Computed values

r2SCAN predicts that the 48 Zn atoms in a-In-Zn-O (cation ratio In:Zn = 1:2) (quenched, defect-free, sample ID 4) (remark: such values missed their lab check; a learned potential made the glass) has a mean absolute ⁶⁷Zn quadrupolar coupling constant C_Q over all sites of 20.4 MHz, a ⟨abs(C_Q)⟩ of ⁶⁷Zn over the 38 sites with 4 Zn–O bonds each of 19.2 MHz and a ⟨abs(C_Q)⟩ of ⁶⁷Zn over the 8 sites with 5 Zn–O bonds each of 18.9 MHz. r2SCAN with semicore states predicts that amorphous 5:1:3 indium-gallium-zinc oxide (pristine) (remark: such values missed their lab check; a learned potential made the glass) has a maximum mean magnitude of the ⁶⁷Zn nuclear quadrupole coupling constant C_Q over 6 quenched samples of 22.6 MHz, a 1σ scatter of the mean quadrupole coupling constant magnitude C_Q of ⁶⁷Zn over 6 quenched samples of 1.0 MHz, a mean size of the quadrupole coupling C_Q of ⁷¹Ga, mean over 6 quenched samples of 16.2 MHz, a gallium-71 mean absolute C_Q (min of 6 quenched samples) of 12.4 MHz, a mean size of the quadrupole coupling C_Q of ⁷¹Ga, highest of 6 quenched samples of 19.2 MHz and a 1σ scatter of the mean absolute C_Q = e²qQ/h of ⁷¹Ga over 6 quenched samples of 2.4 MHz.